At the GGA-PBEsol level, CrTiCN (Cm) (+0.75% isotropic strain within the (001) plane) shows a calculated E_gap of 0.00 eV.